Computed values

| crystal | space group | functional | remark | largest local magnetic moment (spin contribution) [μB] |
|---|---|---|---|---|
| VS | No. 166 | PBE | - | 2.337 |
| CdNiF4 | P4/mmm | r²SCAN | not the ground state | 1.747 |
| Gd14Sn3As12 | R3 | PBE+U | - | 7.050 |
| Gd2Rh12As7 | P-3 | PBE+U | - | 6.890 |
| Bi$_{2}$FeAlO$_{6}$ | No. 146 | BLYP | - | 3.719 |
| LiCuPO$_{4}$ | No. 148 | PBE | not the ground state | 0.536 |
| CaV$_{4}$O$_{8}$ | No. 166 | PBE | - | 1.215 |
| CrSeO$_{3}$F | No. 14 | r²SCAN | - | 2.870 |